Mg2Pt9Cu [P4/mmm, no. 123] by r²SCAN (remark: metallic, and in good metals electrons carry most of the heat) => B/G 2.71, longitudinal elastic wave velocity (v_l) 4.32 km/s, shear wave velocity 2.15 km/s, average sound speed v_avg 2.41 km/s, Debye temperature 292 K, κ_min 0.79 W m⁻¹ K⁻¹
η-phase Ti4Fe2O by r²SCAN (remark: metallic, and in good metals electrons carry most of the heat) => B/G 1.50, longitudinal elastic wave velocity (v_l) 7.17 km/s, shear wave velocity 4.26 km/s, average sound speed v_avg 4.72 km/s, Debye temperature 598 K, κ_min 1.6 W m⁻¹ K⁻¹
Ca(H2PO2)2 (calcium phosphinate) [C2/c, no. 15] by r2SCAN+rVV10 => B/G 2.36, longitudinal elastic wave velocity (v_l) 4.02 km/s, shear wave velocity 2.09 km/s, average sound speed v_avg 2.34 km/s, Debye temperature 303 K, κ_min 0.86 W m⁻¹ K⁻¹
CoNiGa2 [P4/mmm, no. 123] by r²SCAN (remark: metallic, and in good metals electrons carry most of the heat) => B/G 2.28, longitudinal elastic wave velocity (v_l) 5.56 km/s, shear wave velocity 2.92 km/s, average sound speed v_avg 3.27 km/s, Debye temperature 427 K, κ_min 1.2 W m⁻¹ K⁻¹